First-principles data

the reaction Ru(C6H6)(chd)(g) + 1/2 O2(g) → Ru(s) + 2 C6H6(g) + H2O(g) (chd: 1,3-cyclohexadiene) was studied in optB88-vdW//rev-vdW-DF2 (remark: this method missed its lab check, putting depositions too far uphill), where its electronic energy change of the reaction, ΔE equals -3.56 eV, its ΔG at 200 °C with each gas at 1 bar equals -4.65 eV, its ΔG at 300 °C with each gas at 1 bar equals -4.87 eV and its ΔG at 400 °C with each gas at 1 bar equals -5.09 eV. Within RPBE//rev-vdW-DF2, the reaction MoCl4(g) + 2/3 (CH3)2NNH2(g) → Mo(s) + 4/3 HCN(g) + 4 HCl(g) (remark: this method missed its lab check, putting depositions too far uphill) is found to have an electronic energy change of the reaction, ΔE of 2.35 eV, a ΔG at 200 °C with each gas at 1 bar of -0.49 eV, a ΔG at 300 °C with each gas at 1 bar of -0.98 eV and a ΔG at 400 °C with each gas at 1 bar of -1.47 eV. Within optB88-vdW//rev-vdW-DF2, the reaction Rh(Me-amd)(CO)2(g) + 13/2 H2O2(g) → Rh(s) + 4 CO2(g) + 2 HCN(g) + 3 H2(g) + 7 H2O(g) (Me-amd: N,N'-dimethylacetamidinate) (remark: this method missed its lab check, putting depositions too far uphill) is found to have an electronic energy change of the reaction, ΔE of -17.24 eV, a ΔG at 200 °C with each gas at 1 bar of -23.31 eV, a ΔG at 300 °C with each gas at 1 bar of -24.39 eV and a ΔG at 400 °C with each gas at 1 bar of -25.46 eV. the reaction Ir(acac)3(g) + 9 NH3(g) → Ir(s) + 9 HCN(g) + 6 CO(g) + 39/2 H2(g) (acac: acetylacetonate) was studied in optB88-vdW//rev-vdW-DF2 (remark: this method missed its lab check, putting depositions too far uphill), where its electronic energy change of the reaction, ΔE equals 26.98 eV, its ΔG at 200 °C with each gas at 1 bar equals 5.88 eV, its ΔG at 300 °C with each gas at 1 bar equals 2.49 eV and its ΔG at 400 °C with each gas at 1 bar equals -0.93 eV.